Computed values

Within r2SCAN+rVV10, SnCoNb half-Heusler is found to have a formation enthalpy of -0.3 eV/atom. Within r2SCAN+rVV10, Sc2SiSe (space group R-3m) is found to have a formation enthalpy of -1.3 eV/atom. Within r2SCAN+rVV10, CuGe2P3 (space group Cc) is found to have a ρ of 4.41 g/cm^3, an energy above the convex hull of competing phases of -36 meV atom⁻¹ and a crystal binding energy relative to isolated atoms of 3.95 eV/atom. Experiment gives CuGe2P3 (phase not stated) a density of 4.318 g/cm³. VSn3Cu8Se4S8 (space group Cm) was studied in DFT-r2SCAN (remark: the magnetic order is undecided), where its net magnetic moment μ equals 0.0 Bohr magnetons per atom.